Calculated properties

r2SCAN+D4 with independent particles and HSE06's gap, where absorption reaches 1 per μm predicts that WS2 (R-3m) (gap: HSE06, wavelength: 589, thickness: 500) (remark: by direct transitions alone, 0.51 eV above the indirect gap) has an E(α = 1 μm⁻¹) of 2.28 eV.
r2SCAN with independent particles and HSE06's gap, where absorption reaches 1 per μm predicts that Li3S2 (P21/c) (gap: HSE06, wavelength: 330, thickness: 500) (remark: by direct transitions alone, 0.67 eV above the indirect gap) has an E(α = 1 μm⁻¹) of 3.47 eV.
r2SCAN with independent particles and G0W0's gap, where absorption reaches 1 per μm gives Ba2ClInO3 (P4/nmm) (remark: by direct transitions alone, 0.69 eV above the indirect gap) an E(α = 1 μm⁻¹) of 4.58 eV.
r2SCAN+rVV10 with independent particles and HSE06's gap, where absorption reaches 1 per μm gives SrAl2Te4 (I422) (remark: by direct transitions alone, 0.95 eV above the indirect gap) an E(α = 1 μm⁻¹) of 3.10 eV.